amorphous SiO$_2$ with 4.1×10¹⁴ OH/cm², reaction O-H* + BuCHCH2 → O-(BuCHCH2·H)* (BuCHCH2 = 1-hexene), surface cell area 1.45 nm², p = 10 Pa | transition-state theory on HSE06-D3(BJ)//r2SCAN+rVV10 (remark: r2SCAN+rVV10 missed its lab check on sticking probabilities; a higher saddle may lie on the way; an unconfirmed saddle; an upper limit; from a constrained structure, not a true saddle; one patch of a glass that a learned potential made; the slab has a lower form) | Arrhenius activation energy for reaction from the adsorbed state (250 °C) 1.57 eV | log10 of the surface reaction rate constant relative to the adsorbed state, k in s⁻¹, T = 250 °C -2.5 | log k$_b$ (base 10, backward reaction, s⁻¹) at 250 °C -4.8 | log₁₀ of the forward reaction rate per surface site (s⁻¹) at 250 °C, back reaction ignored -8.6